DFT results

| formula | symmetry | theory | remark | result |
|---|---|---|---|---|
| rhombohedral Ca2MnRh3 | R-3m, #166 | r²SCAN | - | bulk modulus 109 GPa |
| monoclinic ScZr2As3 | C2/m, #12 | r²SCAN | - | unscreened plasma energy of free electrons 2.78 eV; least unscreened plasma energy over polarisations 2.32 eV; lowest plasmon 18.30 eV; sunlight absorbed by an opaque piece 55 %; daylight through a 10 nm film 36 %; width of hyperbolic range 0.00 eV |
| orthorhombic SrGa2Te2Se2 | Cccm, #66 | r²SCAN+rVV10 shifted to the HSE06 gap | - | refractive index at 589 nm (along a) 3.08; refractive index at 589 nm (along b) 2.57; refractive index at 589 nm (along c) 3.02 |
| hexagonal Ta2PdAl3 | P6_3/mmc, #194 | r²SCAN | - | colour CIELAB (L*) 77; colour CIELAB (a*) 0.00; colour CIELAB (b*) 0.00; colour CIELAB (C*) 0.00 |
| trigonal Cs2Sc2TeSe3 | P3m1, #156 | r²SCAN | - | r2SCAN gap without the coupling 0.91 eV |
| hexagonal Bi2Cu2Al2S3Cl8 | P6_3/m, #176 | r²SCAN shifted to the HSE06 gap + SOC | - | refractive index at 589 nm (across c) 2.59; refractive index at 589 nm (along c) 2.22 |
| monoclinic Nb2FeRuAs2 | Pm, #6 | r²SCAN | - | electrons per atom (filled shells, As 4s) 1.5; band centre from the valence band top (filled shells, As 4s) -11.93 eV; electrons per atom (filled shells, As 4p) 3.6; band centre from the valence band top (filled shells, As 4p) -4.21 eV |
| orthorhombic Sr2PtCu | Amm2, #38 | r²SCAN | - | states at the Fermi level per eV per atom of its element (Sr 4d) 0.38; states at the Fermi level per eV per atom of its element (Pt 5d) 0.14; states at the Fermi level per eV per atom of its element (Cu 3d) 0.052 |
| YMg4Ag | Pmma | r²SCAN | metallic, and in good metals electrons carry most of the heat | bulk over shear modulus 2.51; longitudinal sound speed 4.66 km/s; transverse sound speed 2.38 km/s; mean sound speed 2.66 km/s; Debye temperature 278 K; minimum lattice thermal conductivity 0.64 W/(m K) |
| Zn2InGaO5 | Cm | r²SCAN + SOC | - | valence spin splitting 9 meV; conduction spin splitting 0.00 meV |
| tetragonal Sr2MgRh4P3 | P-4m2, #115 | r²SCAN | - | field gradient Vzz (Sr) 3.31 ×10²¹ V/m²; field gradient's asymmetry (Sr) 0.31; quadrupole coupling size (Sr) 24.4 MHz; highest NQR line (Sr) 4.04 MHz; field gradient Vzz (Mg) 0.13 ×10²¹ V/m²; field gradient's asymmetry (Mg) 0.00 |
| Sr2GeSi | Amm2 | r²SCAN | - | resistivity times mean free path along worst axis 93.9 ×10⁻¹⁶ Ω m² |